First-principles data

monoclinic ZnInGaTe$_{2}$Se$_{2}$ (C2) by r²SCAN+rVV10 → Ga–Se nearest-neighbor distance 2.43 Å, Zn–Se nearest-neighbor distance 2.47 Å, Ga–Te nearest-neighbor distance 2.61 Å, In–Se nearest-neighbor distance 2.62 Å
monoclinic AgPdF$_{4}$ (C2/m) by r2SCAN → 11 component of the elastic stiffness tensor in Voigt notation 85.5 GPa, 12 component of the elastic stiffness tensor in Voigt notation 26.8 GPa, 13 component of the elastic stiffness tensor in Voigt notation 49.8 GPa, 22 component of the elastic stiffness tensor in Voigt notation 142 GPa, 23 component of the elastic stiffness tensor in Voigt notation 75.4 GPa, 33 component of the elastic stiffness tensor in Voigt notation 132 GPa